Simulation summary

r2SCAN+D3(BJ)-ATM run on Cs4RhO4 (C2/m), (010) surface, 6.6 Å film finished: conduction band minimum below the vacuum level = 0.66 eV
PET-OMat-S (machine-learned potential) run on ZrV2Ga4 (I4/mmm), (101) surface, 8.0 Å film finished: surface energy per unit area = 1.40 J/m^2
hybrid DFT (HSE06) run on Sc₃ZnAl₃Ge₂ (P31m, #157), Sn at the Ge position (Sn_Ge), on 1 of 6 sublattice sites finished: energy of substitution = 0.77 eV
DFT (r2SCAN) run on TaMo₃Se₆Te₂ (P3m1, #156), Bi at the Se position (Bi_Se) (site 1 of 6), on 1 of 18 sublattice sites finished: N(E) within ~0.4 eV of E_F = 0.339 states/eV per atom, spin polarization ratio near the Fermi energy = -1.98 %, net spin magnetic moment per cell = 2.174 μ_B, maximum local spin moment = 0.369 μ_B
vdW-DF run on BaSr₃Zn₂ (P4mm, #99), (110) surface plane, 5.5 Å slab (remark: doubtful) finished: N(E) within ~0.2 eV of E_F = 0.797 states/eV per atom
DFT (r2SCAN) run on Pd₂Zn₃Al₂ (C2/m, #12), (100) surface plane, 8.7 Å slab finished: average nearest-neighbor distance = 2.597 Å, film thickness (nucleus to nucleus) = 8.033 Å, minimum interatomic distance = 2.554 Å
r2SCAN+rVV10 run on NaNiO2 (Pmmn), (100) surface, 5.6 Å film finished: conduction band minimum below the vacuum level = 4.19 eV
hybrid DFT (HSE06) run on Y2Sc2BiTe3 (Cmmm) finished: transverse acoustic velocity v_T in polycrystalline form = 2.171 km/s, elastic Debye temperature θ_D = 238.6 K